First-principles data

compound & system & theory & remark & ¹⁷O quadrupolar coupling constant C_Q [MHz] \\
\hline
low-density non-crystalline InGaZnO4 (mass density 5.24 g/cm³) & O atom (bonded to 1 In, 1 Ga and 2 Zn at 1.90 to 2.33 Å), defect-free quenched configuration #2 & LAK on r2SCAN geometries & such values missed their lab check; a learned potential made the glass & 1.40 \\